Simulation summary

ordered MnGa₀.₅Al₀.₅ (No. 123) | DFT (r2SCAN) | volume-normalised absorption cross-section of a small spherical particle in water over 400–700 nm: 14 μm²/μm³ | volume-normalised absorption cross-section of a small spherical particle in water over 700–1350 nm: 5.2 μm²/μm³
ScPd5 (Cmmm) | DFT (r2SCAN) | volume-normalised absorption cross-section of a small spherical particle in water over 400–700 nm: 13 μm²/μm³ | volume-normalised absorption cross-section of a small spherical particle in water over 700–1350 nm: 4.9 μm²/μm³
Sc₅Cu₄Ga (No. 123) | DFT (r2SCAN) | volume-normalised absorption cross-section of a small spherical particle in water over 400–700 nm: 21 μm²/μm³ | volume-normalised absorption cross-section of a small spherical particle in water over 700–1350 nm: 9.2 μm²/μm³
TiAu₂Zn (No. 225) | DFT (r2SCAN) | volume-normalised absorption cross-section of a small spherical particle in water over 400–700 nm: 14 μm²/μm³ | volume-normalised absorption cross-section of a small spherical particle in water over 700–1350 nm: 7.6 μm²/μm³
Sc₆AlAs₂ (No. 189) | DFT (r2SCAN) | volume-normalised absorption cross-section of a small spherical particle in water over 400–700 nm: 18 μm²/μm³ | volume-normalised absorption cross-section of a small spherical particle in water over 700–1350 nm: 4.9 μm²/μm³
TbOs₂ (No. 194) | DFT (r2SCAN) | volume-normalised absorption cross-section of a small spherical particle in water over 400–700 nm: 11 μm²/μm³ | volume-normalised absorption cross-section of a small spherical particle in water over 700–1350 nm: 3.6 μm²/μm³
Y₄PdAl₃ (No. 123) | DFT (r2SCAN) | volume-normalised absorption cross-section of a small spherical particle in water over 400–700 nm: 15 μm²/μm³ | volume-normalised absorption cross-section of a small spherical particle in water over 700–1350 nm: 4.1 μm²/μm³
Sc₃IrIn₃Si₂ (No. 189) | DFT (r2SCAN) | volume-normalised absorption cross-section of a small spherical particle in water over 400–700 nm: 9.4 μm²/μm³ | volume-normalised absorption cross-section of a small spherical particle in water over 700–1350 nm: 3.7 μm²/μm³